Simulation summary

Task: estimate the rev-vdW-DF2 result for Hf_Ti in TiSi2(131) (C54 phase, Si/Ti termination, site depth 0.6 Å) (axes a < b < c).
Answer: perpendicular height of hafnium measured from the outermost atoms of the clean surface -0.47 angstrom, off-site displacement of Hf 0.15 angstrom, nearest-neighbor Hf–Si distance 2.60 angstrom, nearest-neighbor Hf–Ti distance 3.16 angstrom, Bader net atomic charge Q(Hf) 1.16 e and largest atomic displacement in the host lattice 0.16 angstrom